Calculated properties

amorphous InGaZnO4 (cooled at 3 K/ps), O atom (bonded to 1 Ga and 3 Zn; 3.00 Å from the defect) at an O vacancy holding one H (charge -1; as H on metal; the missing O was bonded to 2 In and 1 Zn; nearest metals In at 1.8 Å, In at 1.9 Å, Zn at 2.2 Å, Ga at 3.3 Å and Zn at 3.5 Å); r2SCAN (remark: such values missed their lab check; a learned potential made the glass; it may ionize in a larger cell; metals trap two of the electrons, and in HSE06 such forms are almost never as stable as charge +1); quadrupole coupling C_Q of ¹⁷O: -3.03 MHz; field-gradient asymmetry η: 0.79